Calculated properties

Task: estimate the DD-PBE0 on HSE06 geometries result for nickel incorporated on the zinc sublattice (Ni_Zn) in wurtzite ZnO (space group P6_3mc) (charge 0, spin 1, about Cs symmetry, nucleus: Zn with 4 O at 1.97 to 1.98 Å, 3.28 Å from the atom with the most spin, mean of 2 alike) (remark: rough, as it's sensitive to the k-mesh; the isotropic part lacks core polarization).
Answer: isotropic ⁶⁷Zn hyperfine coupling a -0.99 MHz and axial ⁶⁷Zn hyperfine coupling b (A∥ = a + 2b) 0.13 MHz